Calculated properties

Compound & Symmetry & Method & K$_0$ [GPa] \\
\hline
Ni$_4$PdPt$_3$ & P4mm & PET-OMat-S (machine-learned potential) & 205 \\
Mo$_2$MgSi$_2$ & P4/mbm & PET-OMAD-S (machine-learned potential) & 174 \\
Mg$_3$Sr$_2$BaO$_6$ & C2 & r2SCAN & 90 \\
GaCu$_7$Si$_2$ & I4/mmm & PBEsol & 138 \\
NiScLaP$_2$ & P6$_3$mc & PBEsol & 115 \\
GaCsO$_2$ & C2/m & PBEsol & 110 \\
cubic BZO & - & HSE06 & 165 \\
Ge$_{13}$Si & R3 & PBEsol & 70 \\
Ni$_3$MgCaO$_8$ & Cm & SevenNet-0 (machine-learned potential) & 100 \\
Ga$_2$V$_2$Nb & C2/m & PBEsol & 164 \\
RuLiO$_3$ & C2/m & PBEsol & 100 \\
Ga$_2$AlS$_3$ & Cm & PET-OMAD-S+D3(BJ) (machine-learned potential) & 35 \\
YInSe3 & R3m & PET-MAD-S 1.6+D3(BJ) (machine-learned potential) & 35 \\
Zn$_3$PdPt$_2$Zr$_3$ & P$\bar{6}$2m & PBEsol & 153 \\
Sr$_4$AsPClBr & P2/m & PET-OMAD-S (machine-learned potential) & 30 \\
SnRuMg$_2$ & P6$_3$/mmc & PBEsol & 92 \\